Simulation summary

compound; symmetry; case; theory; remark; formation energy [eV]
Pb5Sn2S4Se3; C2; neutral H interstitial (H_i), 28-atom cell, from the pure elements; PET-OMat-S (machine-learned potential); -; 1.4
ordered Sb2S1.5Se0.5Te; -; neutral Te-on-Sb antisite (Te_Sb) (site 1 of 4) in a sheet, 20-atom cell, from the pure elements; PBE; doubtful: it includes the strain energy of another functional's geometry; 1.3